DFT results

formula; symmetry; functional; effective hole mass parallel to a [m_e]; hole eff. mass (c direction) [m_e]; effective hole mass parallel to b [m_e]
BaAuCmSe3; Cmcm; r²SCAN+rVV10; 0.36; 1.2; 1.4